* N₅ScZr₃ (C2/m): DFT-r2SCAN density 5.94 g/cm3, formation energy with respect to competing phases 25 meV/atom, E_coh 6.87 eV/atom
* BiLa₂S (P6₃/mmc): DFT-r2SCAN volume per atom 31.3 Å3/atom
* N₅NbWZr (Cmc2₁): DFT-r2SCAN formation energy per atom -1.04 eV/atom
* CaFeMoO₄ (Pmc2₁): r²SCAN+U net magnetic moment μ 0.00 μ_B/atom
* N₃Ta₅ (P3̄c1): DFT-r2SCAN density 15.53 g/cm3, formation energy with respect to competing phases 66 meV/atom, E_coh 7.82 eV/atom, density of states at the Fermi energy 0.32 per eV per atom
* cobalt monoboride (Cmcm): DFT-r2SCAN (remark: the magnetic order is undecided) maximum local magnetic moment 0.24 Bohr magnetons, saturation magnetisation μ_0M_s 0.00 T, unsigned degree of spin polarisation at EF 0.00 %, ferromagnetic stabilization energy relative to the lowest competing magnetic order -0.3 meV per magnetic atom
* BiO₂Sc (P1̄): r²SCAN+rVV10 formation energy per atom -2.63 eV/atom
* Ga₅NiSiSr₂ (Cmcm): DFT-PBEsol net magnetic moment μ 0.00 μ_B/atom
* Ag₅O₄P (P2): r²SCAN+rVV10 volume per atom 14.2 Å3/atom
* Nb2Fe3Sn (P63/mmc): DFT-r2SCAN formation energy per atom -0.05 eV/atom
* Ge₂MoO₇ (C2): derived from AFQMC on cohesion (with the RPA's size correction) electron correlation contribution to the cohesive energy 2.60 eV/atom
* AcW2As5 (P21), no spin: r²SCAN+rVV10 calculated energy gap 0.00 eV
* O₆Sc₃Y (R3): DFT-PBEsol calculated energy gap 4.34 eV
* SnS3 (P1): r²SCAN+rVV10 calculated energy gap 1.14 eV
* MnCoGe4 (I4/m), (114) surface: DFT-r2SCAN vacuum work function 4.43 eV
* AlScSe₅Zr (Pmn2₁): r²SCAN+rVV10 net magnetic moment μ 0.00 μ_B/atom
* MoN₅Ta₂ (C2), nonmagnetic calculation: DFT-r2SCAN formation energy per atom -0.94 eV/atom
* InNbTe3 (Amm2): r²SCAN+rVV10 (remark: the magnetic order is undecided) maximum local magnetic moment 0.59 Bohr magnetons, saturation magnetisation μ_0M_s 0.00 T, unsigned degree of spin polarisation at EF 8 %, ferromagnetic stabilization energy relative to the lowest competing magnetic order -1 meV per magnetic atom
* SrZnAl2S5 (Pna21): DFT-r2SCAN density 2.96 g/cm3, formation energy with respect to competing phases 92 meV/atom, E_coh 4.25 eV/atom
* GeHf₂N₄ (Pmma): DFT-r2SCAN density 9.47 g/cm3, E_coh 6.41 eV/atom, density of states at the Fermi energy 0.076 per eV per atom
* OTeZn₂ (P1): r²SCAN+rVV10 net magnetic moment μ 0.00 μ_B/atom
* AgSbTe (P3m1): r²SCAN+rVV10 density 6.83 g/cm3, formation energy with respect to competing phases 49 meV/atom, E_coh 2.85 eV/atom, density of states at the Fermi energy 0.07 per eV per atom
* Cu3WSe5 (C2): r²SCAN+rVV10 maximum local magnetic moment 0.23 Bohr magnetons, saturation magnetisation μ_0M_s 0.00 T, ferromagnetic stabilization energy relative to the lowest competing magnetic order -18 meV per magnetic atom
* InSbTeZn (R3m): r²SCAN+rVV10 volume per atom 31.5 Å3/atom
* AlMnORuZr₃ (F4̄3m): DFT-r2SCAN net magnetic moment μ 0.00 μ_B/atom
* B₁₅Ba₂Li₂ (P4/mmm): DFT-r2SCAN calculated energy gap 0.00 eV
* ditantalum pentoxide (I4₁/amd): r²SCAN+rVV10 compression modulus 237 GPa
* Bi₅Ge₂ (C2/m): r²SCAN+rVV10 formation energy per atom 0.16 eV/atom
* vanadium(IV) oxide (Pca2₁): DFT-HSE06 maximum local magnetic moment 0.79 Bohr magnetons, saturation magnetisation μ_0M_s 0.40 T, ferromagnetic stabilization energy relative to the lowest competing magnetic order 10 meV per magnetic atom
* CuHfO₆Y₂ (P2₁/m): DFT-r2SCAN formation energy per atom -3.18 eV/atom
* CoS₆Zr₃ (Cm): DFT-r2SCAN density 4.24 g/cm3, formation energy with respect to competing phases 32 meV/atom, E_coh 5.53 eV/atom, density of states at the Fermi energy 0.04 per eV per atom
* Zr2TaTc2C3 (I4/mmm), (001) surface: DFT-r2SCAN γ_surf 1.99 J m-2